Within r2SCAN, ordered CdTe0.25S0.75 [P3m1, trigonal] is found to have a formation energy of -0.71 eV per atom.